Calculated properties

Calculations on the reaction Si-O + H2 → Si-H + H-O of one molecule with one Si-O bond in B-doped silica glass with B/Si = 4/15 (simulated as Si₃₀B₈O₇₂) (product structure from scission of a representative 1.63 Å bond in a 124° Si–O–Si bridge, target Si originally bound to 4 O, departing O to 2 Si) with r2SCAN+rVV10 (remark: the glass is a bond-switching model) yield a Si(attacked)–O(leaving) distance of 3.57 Å, a Si–H distance (attacked atom to the molecule's attacking atom) of 1.46 Å, an internuclear distance r between the attacking and transferred H atoms of the molecule of 2.99 Å and a r(leaving O···transferred H) of 0.96 Å. With r2SCAN+rVV10 with PBEsol's Born charges and ε∞, we obtain for rock-salt (B1) MgO in which 4 Mg are replaced by Y and 2 Mg are removed, per 16 formula units (0 K clamped monodomain response, lowest-energy atomic arrangement found, zero-stress geometry in C2, axes apc ≤ bpc ≤ cpc) (remark: not checked against measurements; r2SCAN+rVV10 misses the rise in permittivity seen in real (Be,Mg)O films) a c-axis large-signal dielectric constant κ for a ±1 MV/cm field swing of 29.8, an electric polarisation induced by a 1 MV/cm field in the less polarisable sense of the c axis of 2.51 μC cm⁻², a dielectric energy density at 1 MV/cm along the stiffer of the ±c directions of 1.23 J/cm³, a field-induced polarization at 1 MV/cm along c (softer field polarity) of 2.59 μC cm⁻² and a dielectric energy storage density at 1 MV/cm along the more polarizable of the +c and −c directions of 1.28 J/cm³. With PBEsol + non-self-consistent spin-orbit coupling on rescaled r2SCAN geometries, we obtain for a free-standing 1.88 nm thick (001) film of iridium monosilicide (IrSi) (Pnma) (24-atomic-layer slab, both surfaces Si-terminated, unrelaxed spacing of 0.89 Å to the subsurface Ir layer, T = 300 K, transport along [100]) (remark: not checked against measurements) a ballistic conductance normalised to width of 4.04 G₀/nm, a specific ballistic conductance Gb/A of 0.167 ×10¹⁵ S/m², a ballistic conductance per unit area relative to bulk of 0.864 and a relative conductivity σ/σ_bulk (constant-τ approximation, same τ for both) of 0.569. With RPBE//rev-vdW-DF2, we obtain for the reaction 7 [Al(CH3)2Cl]2(g) + ZrF4(g) → ZrAl3(s) + 7 Al(CH3)Cl2(g) + 4 AlF(g) + 21 CH3(g) (remark: this method missed its lab check, putting depositions too far uphill) a ΔE_rxn (electronic) of 47.67 eV, a reaction free energy ΔG(T = 200 °C, pi = 1 bar for each gas) of 28.23 eV, a reaction free energy ΔG(T = 300 °C, pi = 1 bar for each gas) of 24.70 eV and a reaction free energy ΔG(T = 400 °C, pi = 1 bar for each gas) of 21.22 eV. With rev-vdW-DF2, we obtain for an ordered monolayer of the alcohol C4H10O (R-OH → RO* + ½ H2, R = butyl) on unmodified gold (111) (5.49 molecules per square nanometre, with 2 in the computational cell) (remark: this kind of calculation missed its lab check; such tilts were far too large; without the herringbone reconstruction) a mean polar angle of the tail axes w.r.t. the surface normal of 28 deg. With r²SCAN, we obtain for Sc on Ga's site at the threading edge (a-type) dislocation in gallium nitride (GaN) (P6₃mc) (Burgers vector 1/3⟨11-20⟩, line along [0001], glide plane (1-100), core structure: 5/7 ring, one defect per 10.4 Å of line) (remark: this method missed its lab check in Si) an Eb to the dislocation (Eb > 0 attractive), EF − E_VBM = 1.14 eV of 1.00 eV and an Eb to the dislocation (Eb > 0 attractive), EF − E_VBM = 1.99 eV of 1.16 eV. Calculations on the etch step (*Sb)2(*SbBr)GaBr → the surface without it + GaBr(g) (GaBr leaving; once the site has reacted with 1 Br2) on bare GaSb(110) (1.58 nm² cell) with HSE06-D3(BJ)//r2SCAN+rVV10 (remark: not checked against measurements; it's only for a move to another site; the saddle may be that of another motion) yield a forward activation energy of 1.92 eV, a reverse barrier from the adsorbed products of 0.81 eV and an overall barrier height with desorption, max(Ej − Ei) for state j after state i of 2.31 eV. Calculations on the fragmentation Ta(CH₃)₃(NH)Cl₂(a) → Ta(CH₃)₂(NH)Cl₂(a) + CH₃(a) on (101̄1)-oriented ε-TaN with nitrogen termination with harmonic transition-state theory on RPBE//rev-vdW-DF2 yield a log10(kf/s⁻¹) at 200 °C of 12.0, a log10(kf/s⁻¹) at 300 °C of 12.1, a log10(kf/s⁻¹) at 400 °C of 12.1 and a log10 kb (s⁻¹ per site, unit coverages) at 300 °C of -6.0. With r2SCAN with HSE06 band edges, we obtain for Cr_Al in Al₈SbAs₇ (F4̄3m) (ordered alloy, 16e, local environment 3As+1Sb, average bond 2.49 Å) (remark: this method missed its lab check) a highest stable charge state of 1 e and a lower limit of the stable charge states of -1 e. Calculations on Zr at the bcc Mo Σ19 (116)[11̄0] symmetric tilt boundary (one segregated atom for every 0.61 nm² of boundary) with r²SCAN (remark: only its sign was checked against measurements) yield a Rice-Wang ΔW_sep per solute, most favorable free-surface site on either side of the fracture (< 0 embrittling) of 0.15 eV and a change in work of separation per unit area (solute at its most stable site on either fracture surface) of 0.04 J m-2. Calculations on an O atom (neighbours In at 2.16 Å (which has 5 O), In at 2.21 Å (6 O), In at 2.22 Å (6 O), In at 2.31 Å (5 O)) in In-Ga-O in the amorphous phase (In:Ga at. ratio 2:1) (quenched, defect-free, sample ID 3, 1 eV broadening applied, energy calibrant: measured ZnO peak) with LAK with a full core hole on r2SCAN geometries (remark: such values missed their lab check; a learned potential made the glass) yield an O K-edge absorption onset at a cross section of 0.25 Mb of 531.54 eV, a center of gravity of the O K-edge absorption from 528 to 548 eV of 538.07 eV, a photon energy of the 1st of 3 absorption maxima at the oxygen K edge of 533.0 eV, an O K-edge photoabsorption peak location (no. 2 of 3) of 538.0 eV and a position of the 3rd of 3 oxygen K-edge X-ray absorption peaks of 546.4 eV. With r²SCAN, we obtain for an O atom (bonded to 2 Ga and 1 Zn; to 3 Ga without the defect; 2.69 Å from the defect) at interstitial H (charge -1; as H on metal; nearest metals Ga at 1.6 Å, Ga at 2.7 Å, Ga at 3.2 Å, Ga at 3.2 Å and Zn at 3.4 Å) in amorphous Ga-Zn oxide (Ga:Zn = 5:1) (remark: not checked against measurements; a learned potential made the glass; usually not the lowest form at this charge; includes a lasting rearrangement of the glass; without the cell's charged background, about 0.2 eV higher per unit of positive charge; with the core hole its sign may differ) an initial-state chemical shift of the O 1s binding energy from its mean in the defect-free film of -0.75 eV and an initial-state O 1s core-level shift (CLS) from the same atom's binding energy in the pristine structure of -0.26 eV. With optB88-vdW on rev-vdW-DF2 geometries, we obtain for an ordered monolayer of the carboxylic acid C13H26O2 (R-COOH → RCOO* + ½ H2, R = dodecyl) on bare CoSi2(111), ending in a Si-Co-Si trilayer (5.47 molecules per square nanometre, with 2 in the computational cell) (remark: not checked against measurements; noisy by about 0.05 eV) a surface work function prior to functionalisation of 5.31 eV. With LAK on r2SCAN geometries, we obtain for an O atom (bonded to 3 In and 1 Zn; 3.23 Å from the defect) at an O vacancy (charge +2; the missing O was bonded to 1 In and 2 Ga; nearest metals Ga at 1.9 Å, In at 2.0 Å, Ga at 2.2 Å, In at 2.9 Å and Ga at 3.6 Å) in amorphous In-Ga-Zn oxide (In:Ga:Zn = 2:3:1) (remark: such values missed their lab check; a learned potential made the glass; includes a lasting rearrangement of the glass; the sign means little, as η is near 1) a ¹⁷O QCC (C_Q) of 1.37 MHz. Calculations on the reaction S (adatom) + Si (top layer) → S (top layer) + Si (adatom) (an adatom's exchange into the top layer) on clean, fully strained Si₀.₅Ge₀.₅(001)-2×1, lattice-matched in plane to Si (strain −2.0%) (2.36 nm² supercell) with RPBE//r2SCAN+rVV10 (remark: not checked against measurements; its electronic state is in doubt; one random arrangement of the alloy) yield an activation energy barrier (Ea) of 1.57 eV and a reverse activation energy of 1.14 eV. With DD-PBE0 on HSE06 geometries, we obtain for a Ga_Zr-V_O pair in monoclinic zirconia (P2₁/c) (charge +2, spin 1/2, on the O site with 3 Zr at a mean 2.09 Å, about C1 symmetry, nucleus: O with 1 Ga at 1.92 Å and 2 Zr at 2.07 to 2.20 Å, 2.57 Å from the atom with the most spin) an a_iso(¹⁷O) of -15.8 MHz, a ¹⁷O anisotropic HFCC A_aniso (A∥ = A_iso + 2A_aniso) of -13.2 MHz, an eQV_zz/h at the ¹⁷O nucleus of -3.40 MHz and a local spin population from Voronoi analysis of 0.076 electrons. With r2SCAN with semicore states, we obtain for an O atom (bonded to 2 In and 1 Ga at 1.90 to 2.18 Å) (the higher in coupling of 2 such) in In-Ga-O in the amorphous phase (In:Ga at. ratio 3:1) (quenched structure 8, no defects) (remark: such values missed their lab check; a learned potential made the glass) a ¹⁷O QCC (C_Q) of 4.80 MHz. With RPBE//rev-vdW-DF2, we obtain for the reaction HfCp(NH)Cl* → HfCpCl* + NH* on Hf/N-terminated HfN(100) an intrinsic activation energy of the surface step, from the adsorbed reactant of 2.16 eV. Calculations on a Mo atom (bonded to 6 F, and to O of the surface) of intact adsorbed MoF6 on clean (101)-oriented anatase-type TiO₂ surface (adsorbed at an areal density of 0.86/nm²) with HSE06 ΔSCF on r2SCAN+rVV10 geometries (remark: not checked against measurements; at best metastable, as a reacted form is lower; less sure, as electrons probably drifted into a level that the hole pulls down; less sure for a transition metal in a compound) yield a molybdenum 3d5/2 core-electron binding energy shift (ΔCEBE) from Mo bonded to 6 F in gaseous MoF₆ of -3.21 eV. With r2SCAN ΔSCF, we obtain for a Ga atom (with a share of the trapped electrons; neighbours O at 1.88, 1.89 and 1.90 Å; nearest metal In at 2.73 Å; 1.61 Å from the defect) at an O vacancy (charge 0; the missing O was bonded to 2 In and 1 Ga; nearest metals Ga at 1.6 Å, In at 1.8 Å, In at 2.5 Å, In at 3.3 Å and In at 3.5 Å) in amorphous 4:1:1 indium-gallium-zinc oxide (remark: not checked against measurements; a learned potential made the glass) a ΔBE(Ga 2p) relative to the Ga mean in the defect-free film of -0.44 eV. With binary-encounter-Bethe (BEB) theory on G0W0 levels//ωB97X-D3(BJ), we obtain for gaseous SiPh(OMe) (name: methoxo(phenyl)silicon) (remark: not checked against measurements) a total electron-impact ionization cross section at 70 eV of 22.5 Å², a total electron-impact ionization cross section at 100 eV of 21.7 Å², a total electron-impact ionization cross section at 200 eV of 17.0 Å², a total electron-impact ionization cross section at 500 eV of 9.89 Å² and a total electron-impact ionization cross section at 1000 eV of 5.97 Å². With r²SCAN, we obtain for Rh migration by the vacancy mechanism in Ta (Im-3m) (on Ta's site, paired with a vacancy of Ta) (remark: this method missed its lab check on differences between solutes) a Q with thermal equilibrium vacancies of 4.67 eV and an extrinsic diffusion activation energy (fixed vacancy concentration) of 1.50 eV. With RPBE//rev-vdW-DF2, we obtain for the reaction Ti(CH3CH(CH3)O)2* + H* → Ti(CH3CH(CH3)O)* + CH3CH(CH3)OH* on Si/Ti-terminated C54-TiSi2(131) (axes a < b < c) (remark: no saddle was found on the path) an E_max(proposed path) − ΣE(separately adsorbed reactants) of 1.98 eV. With ωB97M-V/SMD//B3LYP-D4 with 12 explicit outer waters plus a DLPNO-CCSD(T) correction found without them, we obtain for C₆H₈N₃O₂⁻ binding to [Cu(H₂O)₄]⁺ in water to give [Cu(C₆H₈N₃O₂)(H₂O)] with release of 3 H₂O (ligand, in any protonation state: L-histidinate) (remark: the same calculation in ωB97M-V/SMD missed its lab check; the method's mean absolute error on like measurements is 2.3 log units) a log K for binding at 25 °C of 12.6.